First-principles data

| compound | symmetry | functional | result |
|---|---|---|---|
| InGa4As5 | R3m | GFN1-xTB (tight binding) | elastic stiffness constant C44 22.21 GPa; Poisson's ratio (Hill) 0.305; empirically estimated Vickers hardness 3.942 GPa; polycrystalline P-wave velocity 4.203 km s⁻¹; aggregate shear-wave velocity VS 2.228 km s⁻¹; Debye temperature from elastic constants 256.1 K |
| IrCuGa₄ | I422, no. 97 | PET-OMat-S (machine-learned potential) | elastic stiffness constant C44 20.54 GPa; Poisson's ratio (Hill) 0.393; polycrystalline P-wave velocity 3.951 km s⁻¹; aggregate shear-wave velocity VS 1.662 km s⁻¹; Debye temperature from elastic constants 222.3 K |